DFT results

Compound & Symmetry & Case & Method & Remark & Substitution energy [eV] \\
\hline
Ag$_{3}$VTe$_{4}$ & Pmn2$_{1}$, no. 31 & I replacing Te (site 3 of 3), 1 out of 16 & r2SCAN+D3(BJ) & doubtful: it includes the strain energy of another functional's geometry & -0.59 \\
ScAlO3 perovskite & Pnma & Ca substituting for Sc, 1 in 8 & HSE06 & doubtful: it includes the strain energy of another functional's geometry & 5.29 \\
orthorhombic I$_{3}$K$_{2}$Rb & Immm & Sr on the K site ($\mathrm{Sr_{K}}$), 1/10 substitution & PBEsol & doubtful: it relaxed to a cell whose proportions differ from the given one's by over 8% & 1.05 \\
Ti$_{4}$Ir$_{7}$Si$_{6}$ & Im-3m, no. 229 & Mg replacing Ti, 1 out of 8 & PBEsol & - & 0.67 \\
Rh$_{2}$S$_{3}$ & Pbcn, no. 60 & O replacing S (site 1 of 2), 1 out of 24 & PBEsol & - & 0.32 \\
Ga$_{3}$Al$_{2}$BAs$_{6}$ & P1, no. 1 & Si replacing Al (site 1 of 2), 1 out of 4 & MACE-MPA-0+D3(BJ) (machine-learned potential) & - & 0.77 \\
Y$_{2}$Sc$_{6}$O & Fm-3m, no. 225 & F replacing O, 1 out of 4 & OFR2 & doubtful: it includes the strain energy of another functional's geometry & 1.10 \\
Ag$_{7}$Al & Fm-3m, no. 225 & Sn replacing Al, 1 out of 4 & r2SCAN & - & 0.23 \\